Calculated properties

r2SCAN+rVV10 run on Co(CO)3(NO) on an amorphous SiO2 film surface with [OH] = 4.1 nm⁻², non-dissociative adsorption, θ = 0.69 nm⁻² (remark: one small patch, and a learned potential made the glass; the surface is metastable, as it has a lower form) finished: shortest O-H···O hydrogen bond length, from surface H to acceptor O = 1.92 Å, largest change in Co-C bond length on adsorption = -0.029 Å, largest change in C-O bond length on adsorption = 0.010 Å
r2SCAN+rVV10 run on adsorption system of H2Se on hydroxylated Al2O3(0001) (α phase), 15.3 bridging OH nm^-2, non-dissociative adsorption, θ = 0.73 nm⁻² finished: minimum H-bond length, surface O-H···Se (H···acceptor distance) = 2.67 Å, largest change in Se-H bond length on adsorption = 0.057 Å